compound	space group	system	theory	remark	result
tetragonal TbNaO2	I4_1/amd	under biaxial strain of +1% in the (001) plane	HSE06	-	net magnetic moment μ 1.50 Bohr magnetons per atom
2H-VTe2	-	-	LDA (VWN)	-	net magnetic moment μ 0.26 Bohr magnetons per atom
trigonal TiP2O6F2	P-3m1	under biaxial strain of +1.5% in the (0001) plane	r2SCAN+D3(BJ)	without LO-TO splitting	highest Γ-point phonon frequency 1146 cm^-1
orthorhombic Cu2GeS2Te	Imm2	-1% uniaxial deformation along [010]	mBJ	-	computed Eg 0.49 eV
hexagonal Al6Ga2Ru	P-62m	-	LDA	-	computed Eg 0.00 eV
orthorhombic CuCo3Ti4	Pmmm	-	r2SCAN	doubtful	a-axis lattice constant 3.010 Å; lattice constant b 4.265 Å; lattice constant c 8.491 Å; calculated density 6.578 g/cm³; mean nearest-neighbor separation 2.592 Å; smallest first-neighbour distance of copper 2.610 Å
Ba2Pd3Ga	Pmm2	-	PBEsol	-	E_form -0.53 eV/atom
CuAgZnIn	F-43m	-	PET-OMAD-S (machine-learned potential)	-	E_form 0.04 eV/atom
cubic Ta3HfCN3	Pm-3m	-	PET-OMAD-S (machine-learned potential)	-	average volume per atom 10.8 Å^3/atom
Ru2CuAl	P4/mmm	-	MS-PBEl	doubtful	average band velocity magnitude at EF 3.958 10⁵ m/s
hexagonal CoTiGe	P6_3/mmc	-	BEEF-vdW	-	average volume per atom 13.5 Å^3/atom
tetragonal ZnBaSi3	I-4m2	constrained to the BaZnAl3 lattice	r2SCAN-L	-	average DOS within approximately ±0.2 eV of the Fermi level 0.401 states/eV per atom
monoclinic Ga2CaSe2Te2	C2	-	PBEsol	doubtful	electron effective mass m* 0.27 m₀
BaSr2ZrSn2O9	P3m1	-	rigid-ion Morse (force field)	-	lowest optical-branch frequency at the BZ center (negative for an imaginary mode) 87.49 cm^-1
rhombohedral ordered Zr0.25Ti0.75Te2	R-3m	-0.5% uniaxial deformation along [1-100]	r2SCAN+D3(BJ)	-	average transverse strain 0.114 %
Mo4SiC2P	P-6m2	-	AM05	-	E_form -0.24 eV/atom